At the r²SCAN+rVV10//rev-vdW-DF2 level, Al(N(CH₃)₂)Cl bound to the mixed Al–Ru termination of RuAl(110) (remark: the same calculation in rev-vdW-DF2 missed its lab check; the slab's lower magnetic state isn't used) shows a ΔEf (vs. Al(s), CH₄(g), NH₃(g), HCl(g), H₂(g)) of -1.65 eV.

At the DFT-HSE06 level, interstitial O in amorphous InGaZnO4 of low density (4.75 g/cm³) (at a site where it rests at charge 0 as a peroxide ion, with O bonded to Zn at 1.92 Å, In at 2.20 Å, and O bonded to In at 2.14 Å, In at 2.31 Å, Fermi level at the conduction band minimum, against ½O2) (remark: a learned potential made the glass; not checked against measurements, and a related check on crystals missed; one site in one model; includes a lasting rearrangement of the glass) shows a formation energy in charge state -2 of -0.92 eV.

According to DFT-r2SCAN, V_OH defect (one H inside an O vacancy) in a-In-Ga-Sn-O with In:Ga:Sn = 4:1:1 (averaged over sites, Fermi level at EC, chemical potentials from ½O₂ and ½H₂) (remark: a learned potential made the glass; not checked against measurements) has a formation energy in charge state +1 of 2.85 eV.

At the r²SCAN+rVV10//rev-vdW-DF2 level, atomic H adsorbed on Ir(211) precovered with 3.7 B per nm² (1.09 nm² cell) (remark: the same calculation in rev-vdW-DF2 missed its lab check on clean surfaces) shows a formation energy w.r.t. H₂ gas of -0.84 eV and a ΔE_ads relative to the clean surface (positive = weaker adsorption) of 0.07 eV.

At the rev-vdW-DF2 level, SiH2CH3 adsorbed on Si-terminated C54-TiSi2(111) precovered with 17.6 Ti per nm² (1.36 nm² cell) (remark: this method missed its lab check on clean surfaces; the program warned about an electronic state; an adsorbed state may be short-lived) shows a formation energy relative to CH₄(g), SiH₄(g) and H₂(g) of -1.83 eV and a ΔE_ads relative to the clean surface (positive = weaker adsorption) of -1.54 eV.

At the DFT-r2SCAN level, an In vacancy near the interface of HfO₂ on In-terminated InAs(001) (3.5 Å into the InAs from interface 2, the lower cation-terminated (001) face of InAs against HfO2, at a site bonded to 4 As, Fermi level at the VBM of InAs, against tetragonal In) (remark: one site in one model; not converged with the cell's size; not checked against measurements) shows a defect formation energy in charge state -1 of 3.07 eV.

At the rev-vdW-DF2 level, cyclo[C(CH₃)(SiH)CHCHCHCH] on Si-terminated ZrSi₂(021) (c < a < b) (remark: this method missed its lab check) shows a formation energy relative to CH₄(g), SiH₄(g) and H₂(g) of 5.25 eV.

According to HISS, C interstitial near the amorphous HfO₂/amorphous InGaZn₄O₇ interface (6.0 Å into the amorphous InGaZn4O7 from interface 2, bonded to 3 O at charge +4, Fermi level at the VBM of amorphous InGaZn4O7, against graphite) (remark: one site in one model; includes a wider rearrangement of the stack; not converged with the cell's size; not checked against measurements) has a defect formation energy in charge state +4 of -11.12 eV.

At the HSE06 (relaxed in HSE06) level, O_i defect in amorphous In-Zn oxide, cation ratio In:Zn = 1:5 (site adopting a peroxide structure at charge 0, where one O sits 2.16 and 2.21 Å from two In and the other 1.97 and 2.00 Å from two Zn, electron chemical potential at the CBM, energies relative to ½O₂) (remark: a learned potential made the glass; not checked against measurements, and a related check on crystals missed; one site in one model; includes a lasting rearrangement of the glass; a lower form of another sort isn't counted) shows a formation energy in charge state -1 of 0.01 eV.

At the DFT-HSE06 level, O interstitial near the amorphous Al₂O₃/amorphous InGaZnO₄ interface (1.5 Å into the amorphous InGaZnO4 from interface 2, bonded to 1 In + 2 O at charge +2, bonded to 1 Al + 1 Ga + 1 In + 1 Zn at charge -2, Fermi level at the VBM of amorphous InGaZnO4, against O2 molecules) (remark: one site in one model; its depth differs with its charge; not checked against measurements) shows a defect formation energy in charge state -1 of 3.00 eV.

At the r²SCAN+rVV10//rev-vdW-DF2 level, SiI₂CH₃ on Si-terminated Mo₅Si₃(110) (remark: the same calculation in rev-vdW-DF2 missed its lab check; some starts fell apart, so it may be short-lived) shows an energy of formation from CH₄(g), SiH₄(g), HI(g) and H₂(g) of -2.58 eV.

At the DFT-r2SCAN level, a Ga vacancy near the interface of pseudomorphic Al0.25Ga0.75N on GaN(0001) (1.0 Å into the Al0.25Ga0.75N from interface 2, the N face, (000-1), of GaN against Al0.25Ga0.75N, at a site bonded to 4 N, Fermi level at the VBM of GaN, against α-Ga) (remark: one site in one model; not checked against measurements) shows a defect formation energy in charge state 0 of 7.46 eV, a defect formation energy in charge state -1 of 8.37 eV, a defect formation energy in charge state -2 of 9.65 eV and a defect formation energy in charge state -3 of 11.32 eV.

According to DFT-r2SCAN, a Ge vacancy near the interface of SiO2 on Si0.75Ge0.25(001) strained to Si (4.7 Å into the Si0.75Ge0.25 from interface 2, at a site bonded to 1 Ge + 3 Si, Fermi level at the VBM of Si0.75Ge0.25, against Ge) (remark: one site in one model; not checked against measurements) has a defect formation energy in charge state +2 of 4.14 eV, a defect formation energy in charge state +1 of 3.64 eV and a defect formation energy in charge state -2 of 4.16 eV.

At the RPBE//rev-vdW-DF2 level, CCHCH₂CHCCHCHCO/Pt(111) (remark: the same calculation in rev-vdW-DF2 missed its lab check) shows a formation energy relative to CH₄(g), H₂O(g) and H₂(g) of 10.94 eV.

At the DFT-r2SCAN level, the SiO₂/4H-SiC(11̄00) interface with one nearby C atom replaced by Si (0.2 Å into the amorphous SiO2 from interface 2, at a site bonded to 1 O + 3 Si, Fermi level at the VBM of 4H-SiC, against Si and graphite) (remark: one site in one model; not checked against measurements) shows a defect formation energy in charge state +2 of 0.11 eV, a defect formation energy in charge state 0 of 0.19 eV, a defect formation energy in charge state -1 of 3.20 eV and a defect formation energy in charge state -2 of 6.63 eV.

According to HISS, a Si vacancy defect near the (001) Si/Si₂N₂O interface (Si region, 3.5 Å from interface no. 2, 4 Si in the site's first coordination shell, εF at the Si valence band top, atoms exchanged with elemental Si) (remark: one site in one model; includes a wider rearrangement of the stack; the carrier is trapped on other atoms nearby; not checked against measurements) has a defect formation energy in charge state -1 of 4.06 eV.

At the rev-vdW-DF2 level, SiHC(CH3)(NCH3)2 adsorbed on Ni(111) (remark: this method missed its lab check; some starts fell apart, so it may be short-lived) shows an energy of formation from CH₄(g), NH₃(g), SiH₄(g) and H₂(g) of 3.48 eV.

According to DFT-HSE06, O vacancy close to the GaN(0001)/Al₂SiO₅ interface (4.0 Å into the amorphous Al2SiO5 from interface 1, the Ga face, (0001), of GaN against Al2SiO5, at a site bonded to 2 Al + 1 Si, Fermi level at the VBM of GaN, against O2 molecules) (remark: one site in one model; a nearby site is lower; a lower state of another sort isn't counted; includes a wider rearrangement of the stack; not checked against measurements) has a defect formation energy in charge state +1 of 3.87 eV.

At the r²SCAN+rVV10//rev-vdW-DF2 level, tmm adsorbed on Al-terminated Ni2Al3(10-11) (tmm: trimethylenemethane) (remark: the same calculation in rev-vdW-DF2 missed its lab check) shows a ΔEf [CH₄(g)/H₂(g) reference] of 2.35 eV.

According to DFT-HSE06, an O vacancy near the interface of amorphous HfO2 on amorphous In2O3 (5.4 Å into the amorphous HfO2 from interface 1, at a site bonded to 2 Hf, Fermi level at the VBM of amorphous In2O3, against O2 molecules) (remark: one site in one model; a nearby site is lower; a lower state of another sort isn't counted; not converged with the cell's size; a lower structure may be missing; not checked against measurements) has a defect formation energy in charge state +2 of -0.66 eV.

At the r²SCAN+rVV10//rev-vdW-DF2 level, CH₂N adsorbed on Si-terminated Mo₃Si(110) precovered with 11.8 N per nm² (supercell area of 1.35 nm²) (remark: the same calculation in rev-vdW-DF2 missed its lab check on clean surfaces; the surface itself rearranges; the layer rearranges into a higher form than its reference, and a lower one may exist; the layer has a lower arrangement that the search missed; may include a further rebuilding of the surface) shows a formation energy relative to CH₄(g), NH₃(g) and H₂(g) of 1.03 eV and a ΔE_ads relative to the clean surface (positive = weaker adsorption) of -0.23 eV.

According to HSE06+D3(BJ), interstitial O near the interface of amorphous HfO2 on monolayer WS2 (0.1 Å into the monolayer WS2 from interface 1, bonded to 1 S at charge 0, bonded to 1 H + 1 Hf at charge -2, Fermi level at the VBM of monolayer WS2, against O2 molecules) (remark: one site in one model; the defect moves or rebonds away from this site; not checked against measurements) has a defect formation energy in charge state -2 of 1.54 eV.

According to rev-vdW-DF2, Me-amd adsorbed on Si-terminated NiSi2(111) precovered with 15.6 Ni per nm² (1.15 nm² cell, Me-amd: N,N'-dimethylacetamidinate) (remark: this method missed its lab check on clean surfaces) has a formation energy relative to CH₄(g), NH₃(g) and H₂(g) of 3.01 eV and a ΔE_ads relative to the clean surface (positive = weaker adsorption) of -0.03 eV.

According to HISS, nitrogen substituting for oxygen near the interface of amorphous HfO₂ on amorphous InGa₃Zn₂O₈ (0.6 Å into the amorphous InGa3Zn2O8 from interface 1, at a site bonded to 1 Ga + 1 Hf + 1 Zn, Fermi level at the VBM of amorphous InGa3Zn2O8, against N2 molecules and O2 molecules) (remark: one site in one model; includes a wider rearrangement of the stack; not converged with the cell's size; an unsure charge correction; not checked against measurements) has a defect formation energy in charge state +5 of -10.82 eV.